First-principles data

- α-cristobalite SiO2 (101) with silanol number αOH = 4.9 nm⁻² (single silanols), F atom (bonded to Ta; F-Ta 1.84 Å) of intact adsorbed TaF5, adsorbed at a surface density of 0.61 × 10¹⁴ per cm²: r2SCAN ΔSCF on r2SCAN+rVV10 geometries (remark: not checked against measurements) core-level F 1s binding-energy shift (relative to F bonded to Ta in gaseous TaF5, a mean over 5 such atoms) -0.79 eV, initial-state part of the F 1s shift (relative to F bonded to Ta in gaseous TaF5, a mean over 5 such atoms) -0.08 eV, final-state (screening) part of the F 1s shift (relative to F bonded to Ta in gaseous TaF5, a mean over 5 such atoms) -0.71 eV
- hydroxylated wurtzite ZnO(10-10) (OH_t 3.0 nm⁻², OH_br 3.0 nm⁻², H2O 3.0 nm⁻²), F atom (in C5HF6O2; bonded to C; one of 6 alike) of reacted hexafluoroacetylacetone (enol) (split into C5HF6O2 (on Zn) and H (on O)), adsorbed at a surface density of 0.75 × 10¹⁴ per cm²: HSE06 ΔSCF on r2SCAN+rVV10 geometries (remark: not checked against measurements; other products may be lower) core-level F 1s binding-energy shift (relative to F bonded to C in gaseous Hhfac, a mean over 6 such atoms) -1.29 eV
- pristine TiN (100) facet, F atom (bonded to C, and to Ti of the surface) of intact adsorbed CH3F, adsorbed at a surface density of 0.86 × 10¹⁴ per cm²: r2SCAN ΔSCF on r2SCAN+rVV10 geometries (remark: not checked against measurements) core-level F 1s binding-energy shift (relative to F bonded to C in gaseous CH3F, after adding the adsorbate-free surface's work function) -2.08 eV, initial-state part of the F 1s shift (relative to F bonded to C in gaseous CH3F, after adding the adsorbate-free surface's work function) 1.27 eV, final-state (screening) part of the F 1s shift (relative to F bonded to C in gaseous CH3F, after adding the adsorbate-free surface's work function) -3.35 eV
- clean Ta(110), F atom (bonded to 3 Ta of the surface) of reacted HF (split into F (on Ta) and H (on Ta)), adsorbed at a surface density of 0.81 × 10¹⁴ per cm²: r2SCAN ΔSCF on r2SCAN+rVV10 geometries (remark: not checked against measurements; other products may be lower) core-level F 1s binding-energy shift (relative to F bonded to H in gaseous HF, after adding the adsorbate-free surface's work function) -4.08 eV, initial-state part of the F 1s shift (relative to F bonded to H in gaseous HF, after adding the adsorbate-free surface's work function) 1.52 eV, final-state (screening) part of the F 1s shift (relative to F bonded to H in gaseous HF, after adding the adsorbate-free surface's work function) -5.60 eV
- hexagonal La2O3 with a bare (0001) surface, F atom (in F4S; bonded to S, and to La of the surface; F-S 1.85 Å, F-surface La 2.73 Å) of reacted SF6 (split into F4S (on La) and 2 × F (on La)), adsorbed at a surface density of 0.83 × 10¹⁴ per cm²: HSE06 ΔSCF on r2SCAN+rVV10 geometries (remark: not checked against measurements; other products may be lower; a little less sure, as it converged slowly) core-level F 1s binding-energy shift (relative to F bonded to S in gaseous SF6) -5.15 eV
- pristine NiAl (110) facet, F atom (bonded to Ta, and to Al of the surface; one of 2 alike) of intact adsorbed TaF5, adsorbed at a surface density of 1.08 × 10¹⁴ per cm²: RPBE ΔSCF on r2SCAN+rVV10 geometries (remark: not checked against measurements) core-level F 1s binding-energy shift (relative to F bonded to Ta in gaseous TaF5, a mean over 5 such atoms, after adding the adsorbate-free surface's work function) -3.30 eV
- ordered Hf0.5Zr0.5O2 [Pc], F atom occupying an O lattice site next to a La atom occupying a Hf lattice site (F_O–La_Hf), polar orthorhombic phase, Hf and Zr in alternate (001) planes, charge 0, on the O site with 2 Hf at 2.04 to 2.13 Å and 1 Zr at 2.17 Å, atom: F with 1 Hf at 2.10 Å, 1 Zr at 2.26 Å, 1 La at 2.44 Å and 3 O at 2.57 to 2.71 Å, part of the defect: HSE06 ΔSCF on r2SCAN geometries (remark: such values missed their lab check, which had only other elements) core-level F 1s binding-energy shift (relative to F on O's site at charge +1) -0.17 eV
- 0.5 ML O(3-fold hollow)/W(110)-(2×1), F atom (in F5Mo; bonded to Mo, and to W of the surface; one of 2 alike) of reacted MoF6 (split into F5Mo (on O and W) and F (on W)), adsorbed at a surface density of 0.88 × 10¹⁴ per cm²: PBEsol ΔSCF on r2SCAN+rVV10 geometries (remark: not checked against measurements; other products may be lower) core-level F 1s binding-energy shift (relative to F bonded to Mo in gaseous MoF6, after adding the adsorbate-free surface's work function) -3.32 eV
- bare C54-phase TiSi2(001), F atom (bonded to C; one of 7 alike) of intact adsorbed octafluorocyclobutane, adsorbed at a surface density of 0.64 × 10¹⁴ per cm²: PBEsol ΔSCF on r2SCAN+rVV10 geometries (remark: not checked against measurements; the thin slab distorts; the surface is metastable, as it has a lower form; at best metastable, as a reacted form is lower; a charge-transfer final state, so the main line may lie higher) core-level F 1s binding-energy shift (relative to F bonded to C in gaseous C4F8, after adding the adsorbate-free surface's work function) -2.14 eV
- hydroxylated monoclinic HfO2(-111), with 2.3 terminal OH and 2.3 bridging OH per nm², F atom (bonded to Hf of the surface) of reacted SF4 (split into F3S (on O) and F (on Hf)), coverage 0.76 per nm²: PBEsol ΔSCF on r2SCAN+rVV10 geometries (remark: not checked against measurements; other products may be lower) core-level F 1s binding-energy shift (relative to F bonded to S in gaseous SF4, a mean over 4 such atoms) -5.02 eV
- clean Cu(111), F atom (bonded to Nb; F-Nb 1.84 Å) of intact adsorbed NbF5, adsorbed at a surface density of 1.14 × 10¹⁴ per cm²: PBEsol ΔSCF on r2SCAN+rVV10 geometries (remark: not checked against measurements; a charge-transfer final state, so the main line may lie higher) core-level F 1s binding-energy shift (relative to F bonded to Nb in gaseous NbF5, a mean over 5 such atoms, after adding the adsorbate-free surface's work function) -2.60 eV
- bare Ge(100), with buckled dimers (p(2×2)), F atom (in F4W; bonded to W; F-W 1.93 Å; one of 2 alike) of the adsorbed product of the step WF5* → WF4* + F* (earlier: WF6 dissociates at its bond to F), coverage 0.78 per nm²: r2SCAN ΔSCF on r2SCAN+rVV10 geometries (remark: not checked against measurements; the product may have lower forms; less sure, as electrons probably drifted into a level that the hole pulls down) core-level F 1s binding-energy shift (relative to F bonded to W in gaseous WF6) -4.76 eV, final-state (screening) part of the F 1s shift (relative to F bonded to W in gaseous WF6) -2.56 eV
- bare non-crystalline InGaZnO4, F atom (in ClF2; bonded to Cl) of reacted ClF3 (split into ClF2 (on In and O) and F (on Zn)), adsorbed at a surface density of 0.86 × 10¹⁴ per cm²: PBEsol ΔSCF on r2SCAN+rVV10 geometries (remark: not checked against measurements; one small patch, and a learned potential made the glass; other products may be lower; less sure, as electrons probably drifted into a level that the hole pulls down) core-level F 1s binding-energy shift (relative to F bonded to Cl in gaseous ClF3, a mean over 3 such atoms) -1.19 eV
- clean Mo(110), F atom (in C4F4; bonded to C; one of 2 alike) of reacted hexafluorobutadiene (split into C4F4 (on Mo) and 2 × F (on Mo)), adsorbed at a surface density of 0.89 × 10¹⁴ per cm²: RPBE ΔSCF on r2SCAN+rVV10 geometries (remark: not checked against measurements; other products may be lower) core-level F 1s binding-energy shift (relative to F bonded to C in gaseous C4F6, a weighted mean over 6 such atoms, after adding the adsorbate-free surface's work function) -3.54 eV
- bare TiO2 anatase (101) surface, F atom (in C4F6; bonded to C; F-C 1.34 Å; one of 3 alike) of reacted hexafluorobutadiene (rearranged), adsorbed at a surface density of 0.86 × 10¹⁴ per cm²: PBEsol ΔSCF on r2SCAN+rVV10 geometries (remark: not checked against measurements; other products may be lower) core-level F 1s binding-energy shift (relative to F bonded to C in gaseous C4F6, F-C 1.31 Å) -1.36 eV
- pristine RuAl (110) facet, F atom (bonded to Al of the surface; one of 2 alike) of reacted ClF3 (split into Cl (on Al and Ru), F (on Al and Ru) and 2 × F (on Al)), adsorbed at a surface density of 1.00 × 10¹⁴ per cm²: RPBE ΔSCF on r2SCAN+rVV10 geometries (remark: not checked against measurements; other products may be lower) core-level F 1s binding-energy shift (relative to F bonded to Cl in gaseous ClF3, a mean over 3 such atoms, after adding the adsorbate-free surface's work function) -4.35 eV